Calculations on CaLaNiFeO6 (Pc, no. 7) with r²SCAN+U yield a mean phonon frequency ⟨ω⟩ for Ca atoms of 194 cm-1, a mean phonon frequency ⟨ω⟩ for La atoms of 128 cm-1, a mean phonon frequency ⟨ω⟩ for Ni atoms of 260 cm-1, a mean phonon frequency ⟨ω⟩ for Fe atoms of 319 cm-1 and a mean phonon frequency ⟨ω⟩ for O atoms of 373 cm-1. Calculations on BaMn(SO4)2 (R-3) (at 300 K) with r²SCAN+U yield a 3rd-order/2nd-order force ratio in percent for thermal displacements with classical statistics of 13, a percentage contribution of four-phonon processes to the scattering of heat-carrying phonons of 13 and a coherences' conductivity κC as a percentage of total lattice thermal conductivity of 13. Calculations on Y4MgS7 (Cm, no. 8) with r²SCAN (remark: without LO-TO splitting) yield a highest Γ-point phonon frequency of 337 cm-1. With r²SCAN, we obtain for Y3WO6(BO3) (P63) an average second-order on-site IFC of Y atoms of 211 N/m, an average second-order on-site IFC of W atoms of 690 N/m, an average second-order on-site IFC of B atoms of 654 N/m and an average second-order on-site IFC of O atoms of 260 N/m.